Calculated properties

- C2Ta2Zr in Immm, orthorhombic: GGA-PBEsol (remark: without LO-TO splitting) ω_max(Γ) 661 cm-1
- AsRb in Cmcm, orthorhombic: HSE03 theoretical band gap 0.00 eV